Ti3SnN (space group Cmcm); r2SCAN; D(E) averaged from about 0.4 eV below to about 0.4 eV above EF: 0.594 states/eV per atom
NbWIr6 (space group P-6m2), superlattice, 1/1 stacking; WC; D(E) averaged from about 0.4 eV below to about 0.4 eV above EF: 0.474 states/eV per atom
MgCoPtIn (space group P4/mmm), superlattice, 2/2 stacking; r2SCAN; D(E) averaged from about 0.4 eV below to about 0.4 eV above EF: 0.568 states/eV per atom
MgAlB4 (space group P6/mmm), superlattice, 1/1 stacking; HSE06; D(E) averaged from about 0.4 eV below to about 0.4 eV above EF: 0.083 states/eV per atom
TaMn2B (space group Cmcm); r2SCAN; D(E) averaged from about 0.4 eV below to about 0.4 eV above EF: 0.693 states/eV per atom
Co4Ni4N (space group Pmm2), 2 + 2 superlattice; SOGGA; D(E) averaged from about 0.4 eV below to about 0.4 eV above EF: 1.244 states/eV per atom; near-EF spin polarization: -51.99 %; largest atomic spin magnetic moment: 1.882 μ_B
BaSr2Mg (space group P4mm); OFR2; D(E) averaged from about 0.4 eV below to about 0.4 eV above EF: 1.192 states/eV per atom
Mn2Fe4SnSi (space group P4/nmm), superlattice, 2/2 stacking; rMS-RPBEl; D(E) averaged from about 0.4 eV below to about 0.4 eV above EF: 0.709 states/eV per atom; largest atomic spin magnetic moment: 2.765 μ_B
AuCu3 (space group I4/mmm); BEEF-vdW; D(E) averaged from about 0.4 eV below to about 0.4 eV above EF: 0.294 states/eV per atom
MoWB (space group P4/nbm), superlattice, 2/2 stacking; r²SCAN+SOC; D(E) averaged from about 0.4 eV below to about 0.4 eV above EF: 0.539 states/eV per atom
rhombohedral Ni3C; TM (remark: doubtful: the average over energy may be far from the value at the Fermi level itself, and can even change the other way); D(E) averaged from about 0.4 eV below to about 0.4 eV above EF: 0.626 states/eV per atom
Ti2Au (space group I4/mmm); LDA; D(E) averaged from about 0.4 eV below to about 0.4 eV above EF: 0.820 states/eV per atom